Formula	Space group	System	Method	Remark	Surface energy [J/m²]
MgPb2Sn2Se5	Imm2	(010) surface, 12.0 Å film	HSEsol	doubtful: it includes the strain energy of another functional's geometry	0.1
Sc-Ti-Ir compound Sc<sub>4</sub>TiIr<sub>5</sub>	P4/mmm, tetragonal	(110) face, 6.5 Å slab	GGA-PBEsol	-	2.1
Mn-Fe-Ni compound MnFeNi<sub>2</sub>	R3m, rhombohedral	(11-20) face, 3.7 Å slab	GGA-PBEsol	-	2.9
Rh-Pt-Al compound RhPt<sub>8</sub>Al<sub>2</sub>	C2/m, monoclinic	(001) face, 5.9 Å slab	GGA-PBEsol	-	2.0
Mo-Pt-Cu compound MoPt<sub>2</sub>Cu	P4/mmm, tetragonal	(110) face, 3.9 Å slab	HSE	doubtful: it includes the strain energy of another functional's geometry	2.3
Pt-Ni compound PtNi<sub>5</sub>	P4/mmm, tetragonal	(110) face, 3.6 Å slab	HSE	doubtful: it includes the strain energy of another functional's geometry	1.6
InAlSe<sub>2</sub> (indium aluminum selenide)	C2/c, monoclinic	(001) face, 12.3 Å slab	PET-OMat-S (machine-learned potential)	-	0.3
Ti-Nb compound TiNb<sub>2</sub>	Cmcm, orthorhombic	(001) face, 4.7 Å slab	r²SCAN	-	2.0
Si2C	I-4m2	(100) surface, 9.7 Å film	HSE	doubtful: it includes the strain energy of another functional's geometry	1.5
YbHg	Pm-3m	(110) surface, 15.6 Å film	MS-PBEl	doubtful: it includes the strain energy of another functional's geometry	0.7
Au2SnBi	Pmmn	(100) surface, 11.0 Å film	r²SCAN	-	0.6
rocksalt lead polonide	-	(110) face, 11.6 Å slab	r2SCAN+rVV10	-	0.5